First-principles data

1. monoclinic HfO2 (space group P21/c), C on O's site next to Mg on Hf's site, charge -2, on the O site with 3 Hf at 2.04 to 2.14 Å: r2SCAN (remark: such values missed their lab check) initial-state O 1s core-level binding-energy shift relative to the perfect crystal (single atom 3.3 Å from the defect center, lower value of the 2 inequivalent sites at that distance) -0.49 eV, initial-state O 1s core-level binding energy shift relative to the pristine crystal for an atom 3.3 Å from the defect center (higher value of 2 inequivalent site types at that distance) -0.38 eV, initial-state O 1s core-level binding energy shift relative to the pristine crystal for an atom 3.5 Å from the defect center -0.39 eV, O 1s binding-energy shift from the defect-free crystal in the initial-state approximation (average of 2 atoms 3.8 Å from the defect center) -0.77 eV